crystal & case & method & remark & E_TS − E(gas-phase reactant) [eV] \\
\hline
CH3OH* → CH3O* + H* step on an Ir(111) slab with 2.5 Me-amd per nm² already adsorbed & 1.61 nm² cell, Me-amd: N,N'-dimethylacetamidinate & r²SCAN+rVV10//rev-vdW-DF2 & the same calculation in rev-vdW-DF2 missed its lab check on clean surfaces' barriers; any barrier to entering the layer is left out & -0.13 \\